DD-r²SCAN gives a defect pair of a Ga vacancy and As replacing N in wurtzite GaN (ground-state configuration in each charge state) (remark: not checked against measurements) a relaxation volume (charge -2, Fermi level at the valence band top) of 9.5 Å³, a relaxation volume (charge -2, Fermi level at the conduction band bottom) of -2.5 Å³, a slope of the formation energy with tensile biaxial strain in the (001) plane (charge -2, Fermi level at the valence band top) of -74 meV/%, a slope of the formation energy with tensile strain under uniaxial stress along [100] (charge -2, Fermi level at the valence band top, minimum over orientations) of -87 meV/% and a slope of the formation energy with tensile strain under uniaxial stress along [100] (charge -2, Fermi level at the valence band top, maximum over orientations) of 6 meV/%.
r2SCAN gives C interstitial migration in orthorhombic IrSi [Pnma] (highest-energy transition state of 3D migration, C with 3 Si and 1 Ir neighbors, host Si off-site) (remark: rough, from a coarse k-mesh) a relaxation volume of 8.8 Å³.
HSE06 predicts that a defect pair of a F interstitial defect and Li replacing Zn in monoclinic ZnGaInO4 [P2/m] (ordered-cation model, ground-state structure for each q) (remark: not checked against measurements) has a relaxation volume (charge -1, Fermi level at the valence band top) of 7.0 Å³ and a relaxation volume (charge -1, Fermi level at the conduction band bottom) of 3.3 Å³.
HSE06 gives Hf replacing Al in θ-Al2O3 (ground-state configuration in each charge state) (remark: not checked against measurements) a relaxation volume (charge 0) of 12.0 Å³.